| Formula | Space group | Theory | Result | experiment |
|---|---|---|---|---|
| ordered ZrSe1.5S1.5 | Pm | HSE06+D3 | calculated smallest direct gap 1.20 eV; ρ_calc 5.03 g/cc; energy above the convex hull of competing phases 45 meV per atom | - |
| Cu3TeS3Cl | R3m | HSE06 | calculated smallest direct gap 2.14 eV; ρ_calc 4.55 g/cc; energy above the convex hull of competing phases -15 meV per atom | - |
| Li2TiSe3 | C2/m | HSE06 | calculated smallest direct gap 1.28 eV | - |
| Mg2Zn2TeSe3 | Amm2 | HSE06 | calculated smallest direct gap 2.17 eV | - |
| CaGaF5 | C2/c | HSE06 | calculated smallest direct gap 8.52 eV | - |
| CaCd2As2 | P-3m1 | HSE06 | calculated smallest direct gap 0.95 eV; ρ_calc 5.66 g/cc | density 5.74 g/cm³ (CaAl2Si2 type, X-ray density, X-ray diffraction) |
| scandium oxide hydroxide | R3m | r²SCAN+rVV10 | calculated smallest direct gap 5.55 eV | - |
| K2In2Al3F13 | Cmmm | r²SCAN+rVV10 | calculated smallest direct gap 3.10 eV | - |
| In2(NO2)Cl5 | P1 | HSE06 | calculated smallest direct gap 4.52 eV | - |
| LiZnB3C3 | C2/m | HSE06 | calculated smallest direct gap 0.30 eV | - |
| Ba3SnO | P63/m | HSE06 | calculated smallest direct gap 0.78 eV; ρ_calc 5.47 g/cc; energy above the convex hull of competing phases 28 meV per atom | - |
| ZnWO2Cl4 | Cm | HSE06 | calculated smallest direct gap 2.81 eV | - |